First-principles data

## CsAcS₂ (space group R3̄m), (112̄0) slab, d_slab = 11.1 Å
HSE06 results
calculated minimum direct energy gap: 3.058 eV

## Ti₂TaW₂N₅ (space group P3m1), nitrogen-site sulfur (S_N) (next to 3 Ta and 3 Ti), site fraction 1/20
r²SCAN results
unit cell dimension a: 2.912 Å
cell length c: 14.10 Å
⟨d⟩ from the doped site to its 6 NNs: 2.312 Å
relative change in volume per atom: 2.343 %

## CaScPt₂Al (space group I4̄m2), (100) slab, d_slab = 10.4 Å
HSE06 results
work function: 3.44 eV

## WMnFeAl (space group F4̄3m)
HSE06 results
DOS within ~0.4 eV of EF: 0.086 states/eV per atom

## Nb₄AlC₃ MAX phase, carbon-site oxygen (O_C) (site 1 of 2), with 4.17% oxygen
r²SCAN results
unit cell dimension a: 3.146 Å
cell length c: 24.24 Å
⟨d⟩ from the doped site to its 6 NNs: 2.338 Å
relative change in volume per atom: 0.115 %

## Mn₅Fe₃ (space group Cmmm)
r2SCAN+rVV10 results
remark: doubtful: the result may owe much to the strain of another method's geometry
DOS within ~0.4 eV of EF: 0.987 states/eV per atom
spin polarization P close to the Fermi level: -12.12 %
largest atomic spin magnetic moment: 3.392 μB

## Zr6Cu2PN (space group C2/m)
PET-OMAD-S (machine-learned potential) results
polycrystalline transverse sound velocity: 2.762 km/s
θD^el: 353.9 K

## CaPt3PdB (space group P6/mmm)
r²SCAN results
DOS within ~0.4 eV of EF: 0.429 states/eV per atom

## Ca₂La₂Ir (space group P2/m), iridium-site silver (Ag_Ir), site fraction 1/6
optB88-vdW results
DOS within ~0.4 eV of EF: 1.033 states/eV per atom

## BaMgBiF (space group P4/nmm)
TM results
directionally averaged hole effective mass (harmonic mean): 0.348 m_e

## Co₂Pd₂Ni₃ (space group Imm2)
r²SCAN results
total magnetic moment per atom: 0.98 μ_B/atom

## LaPdSb₂ (space group P4/nmm), (100) slab, d_slab = 6.7 Å
PBEsol results
specific surface energy: 0.96 J/m2

## TaRh2 (space group Cmcm), (001) surface, 3.9 Å film
LDA results
work function: 4.75 eV

## NbSe₂Br₂ (space group C2/m), nanosheet, 1L
rVV10 results
electron affinity χ: 4.35 eV

## NaTl2CrCl6 (space group P-3m1), (11-20) surface, 13.8 Å film
HISS results
ionisation energy: 8.25 eV

## CoNi₃Cu₂, film with its surfaces parallel to the (0001) planes, roughly 12 angstroms thick
PBEsol+DMFT results
calculated band gap: 0.00 eV